First-principles data

Within r2SCAN, the (100) MnP-type NiSi surface (Pnma) (13.0 Å film) is found to have a density of states within about 0.2 eV of the Fermi energy of 0.406 states/eV per atom.

Within r2SCAN, the hafnium zirconium titanium nitride HfZrTiN$_3$ (Imm2) is found to have a density of states within about 0.2 eV of the Fermi energy of 0.370 states/eV per atom.

Within optB88-vdW, Zr$_3$CN$_2$ (P$\bar{3}$m1) is found to have a density of states within about 0.2 eV of the Fermi energy of 0.305 states/eV per atom.

the (110) monoclinic Cr$_3$Se$_4$ surface (7.0 Å film) was studied in PBE, where its density of states within about 0.2 eV of the Fermi energy equals 0.417 states/eV per atom, its spin polarisation of the electronic states near the Fermi level equals 100 % and its maximum site-projected spin moment equals 3.126 Bohr magnetons.